DFT results

ωB97X-D3(BJ) gives gaseous SnMe3(SiH3)⁺ (doublet, cation of: trimethyl(silyl)tin) a distance from central Sn to ligand C of 2.111 Å, a Sn-Si internuclear distance of 2.838 Å, a bond angle ∠(C–Sn–C) of 118 degrees, a min ∠C-Sn-Si of 97 degrees and a max. bond angle C-Sn-Si of 98 degrees.
ωB97X-D3(BJ) predicts that gaseous SnMe2Br2⁺ (doublet, cation of: dibromodimethyltin) has a distance from central Sn to ligand C of 2.096 Å, a distance from central Sn to ligand Br of 2.540 Å, a bond angle ∠(Br–Sn–Br) of 69 degrees, a bond angle ∠(Br–Sn–C) of 109 degrees and a bond angle ∠(C–Sn–C) of 134 degrees.
ωB97X-D3(BJ) predicts that gaseous SnMe2(NH2)2⁺ (doublet, cation of: diamidodimethyltin) has a distance from central Sn to ligand C of 2.092 Å, a distance from central Sn to ligand N of 2.065 Å, a bond angle ∠(C–Sn–C) of 130 degrees, a bond angle ∠(C–Sn–N) of 109 degrees and a bond angle ∠(N–Sn–N) of 77 degrees.
ωB97X-D3(BJ) predicts that gaseous SnMeF3⁺ (doublet, cation of: trifluoro(methyl)tin) has a Sn-C internuclear distance of 2.410 Å, a distance from central Sn to ligand F of 1.857 Å, a bond angle ∠(C–Sn–F) of 100 degrees and a bond angle ∠(F–Sn–F) of 117 degrees.